Formula & Case & Theory & Remark & Result \\
\hline
interstitial O near the interface of amorphous HfO2 on amorphous SiO2 & 1.0 Å into the amorphous HfO2 from interface 2, bonded to 2 Hf + 1 O at charge +2, bonded to 2 Hf + 1 Si at charge -2 & DFT-HSE06 & one site in one model; a metastable level; the defect moves or rebonds away from this site; this method missed its lab check & (0/-1) charge transition level above the VBM of amorphous HfO$_{2}$ 2.62 eV; thermodynamic transition level (0/-1), energy below the conduction band minimum of amorphous HfO$_{2}$ 2.93 eV; (0/-1) charge transition level above the VBM of amorphous SiO$_{2}$ 3.11 eV; thermodynamic transition level (0/-1), energy below the conduction band minimum of amorphous SiO$_{2}$ 4.37 eV \\
oxygen vacancy (V_O) close to the interface between amorphous HfO$_{2}$ and amorphous Al$_{2}$O$_{3}$ & 3.0 Å from interface 1 in a-HfO$_{2}$, coordinated by 3 Hf & DFT-HSE06 & one site in one model; a metastable level; this method missed its lab check & (+1/0) charge transition level above the VBM of amorphous HfO$_{2}$ 3.91 eV; thermodynamic transition level (+1/0), energy below the conduction band minimum of amorphous HfO$_{2}$ 1.65 eV; (+1/0) charge transition level above the VBM of amorphous Al$_{2}$O$_{3}$ 4.07 eV; thermodynamic transition level (+1/0), energy below the conduction band minimum of amorphous Al$_{2}$O$_{3}$ 1.37 eV \\